monoclinic Pb6SeS5 (C2/m), -0.75% biaxial strain in the (010) plane by PBE (remark: doubtful) -> orientationally averaged effective hole mass (harmonic average) 0.141 m₀
Ga4TeSeS2 (P3m1) by PBE+D3(BJ) -> orientationally averaged effective hole mass (harmonic average) 0.246 m₀, Hill shear modulus 19.69 GPa, VRH Young's modulus 48.85 GPa, elastic stiffness constant C11 92.60 GPa, elastic stiffness constant C12 23.41 GPa
ZrPtS4 (P2/m), -1.5% uniaxial strain along [010] by PBE+D3(BJ) -> orientationally averaged effective hole mass (harmonic average) 0.547 m₀, strain energy 2.149 meV per atom, uniaxial stress (tension positive) -2.284 GPa
monoclinic WMo3S6Se2 (Pm), +1% uniaxial strain along [010] by PBE+D3(BJ) -> orientationally averaged effective hole mass (harmonic average) 0.733 m₀, strain energy 1.051 meV per atom, uniaxial stress (tension positive) 2.021 GPa
monoclinic Cd2SSe (Cm) by PBE -> orientationally averaged effective hole mass (harmonic average) 0.265 m₀
monoclinic Zn4S3Te (Cm), -3% biaxial strain in the (001) plane by r2SCAN (remark: doubtful) -> orientationally averaged effective hole mass (harmonic average) 0.370 m₀
hexagonal diamond silicon (P63/mmc), +4.5% biaxial strain in the (0001) plane by optB86b-vdW (remark: doubtful: the gap is so narrow that the bands may be inverted) -> orientationally averaged effective hole mass (harmonic average) 0.229 m₀ [experiment: unstrained Si (phase not stated): hole mass 0.56 m_e (4.2 K)]
ScNbO4 (P-4m2) by r2SCAN -> orientationally averaged effective hole mass (harmonic average) 1.253 m₀
monoclinic InGa2N3 (Cm), -3% uniaxial strain along [010] by GLLB-SC (remark: doubtful) -> orientationally averaged effective hole mass (harmonic average) 0.387 m₀
trigonal Ca2BiCl (P3m1) by PBEsol (remark: doubtful) -> orientationally averaged effective hole mass (harmonic average) 0.650 m₀
Ag3NbS4 (P-43m) by PBE -> orientationally averaged effective hole mass (harmonic average) 0.822 m₀, Hill shear modulus 12.63 GPa, VRH Young's modulus 32.95 GPa, elastic stiffness constant C11 58.27 GPa, elastic stiffness constant C12 12.90 GPa
cubic BTO by PBEsol (remark: doubtful) -> orientationally averaged effective hole mass (harmonic average) 1.110 m₀
monoclinic zinc hexafluorostannate (ZnSnF6) (Pm), -1% biaxial strain in the (100) plane by r2SCAN+D3(BJ)-ATM (remark: doubtful) -> orientationally averaged effective hole mass (harmonic average) 7.546 m₀
orthorhombic HfWO5 (Pmn21), +1% biaxial strain in the (100) plane by r2SCAN (remark: doubtful) -> orientationally averaged effective hole mass (harmonic average) 1.801 m₀
rhombohedral Sc2GaAlO6 (R3) by PBE -> orientationally averaged effective hole mass (harmonic average) 1.855 m₀
Ba2ZrSnO6 (Fm-3m), on the lattice of Ba2TiSnO6 by PBE -> orientationally averaged effective hole mass (harmonic average) 1.112 m₀
tetragonal Cs2RbI3 (I4/mmm) by r2SCAN+D3(BJ) -> orientationally averaged effective hole mass (harmonic average) 1.242 m₀
monoclinic HfPtS4 (P2/m) by LDA -> orientationally averaged effective hole mass (harmonic average) 0.551 m₀
KYF4 (R-3m) by PBE (remark: doubtful) -> orientationally averaged effective hole mass (harmonic average) 4.375 m₀
rhombohedral Mg5S4Se (R3m) by PBEsol -> orientationally averaged effective hole mass (harmonic average) 0.701 m₀
rhombohedral Zn5S3Se2 (R3m), at 3 GPa by PBEsol -> orientationally averaged effective hole mass (harmonic average) 0.335 m₀
CdP2 (I4122), +3% shear strain between [110] and [001] by WC -> orientationally averaged effective hole mass (harmonic average) 0.546 m₀
monoclinic Ga5AlP6 (Cm), -3% uniaxial strain along [010], other dimensions held by PBE+D3 -> orientationally averaged effective hole mass (harmonic average) 0.240 m₀
SiGe (Pm) by PBE (remark: doubtful: the gap is so narrow that the bands may be inverted) -> orientationally averaged effective hole mass (harmonic average) 0.139 m₀
Ga3AlAs3Sb (Amm2) by r2SCAN -> orientationally averaged effective hole mass (harmonic average) 0.128 m₀
tetragonal La2BiF2Cl (P4mm) by PBE (remark: doubtful: the gap is so narrow that the bands may be inverted) -> orientationally averaged effective hole mass (harmonic average) 0.229 m₀
HfTiF8 (P2) by LDA (remark: doubtful) -> orientationally averaged effective hole mass (harmonic average) 5.416 m₀
rhombohedral Cd3S2Se (R3) by PBEsol -> orientationally averaged effective hole mass (harmonic average) 0.257 m₀
orthorhombic Ga2Al3P2As3 (Imm2), -3% biaxial strain in the (100) plane, other dimensions held by PBE -> orientationally averaged effective hole mass (harmonic average) 0.244 m₀, strain energy 23.70 meV per atom, average in-plane normal stress (+ tensile, − compressive) -5.906 GPa
trigonal SnPtS2Se2 (P-3m1) by WC (remark: doubtful: the gap is so narrow that the bands may be inverted) -> orientationally averaged effective hole mass (harmonic average) 0.784 m₀
tetragonal KScAg4O4 (I-4m2) by LDA (remark: doubtful) -> orientationally averaged effective hole mass (harmonic average) 1.796 m₀
cubic MgZnSc4Se8 (F-43m), -3% biaxial strain in the (001) plane by PBEsol -> orientationally averaged effective hole mass (harmonic average) 0.323 m₀, strain energy 9.899 meV per atom, average in-plane normal stress (+ tensile, − compressive) -2.237 GPa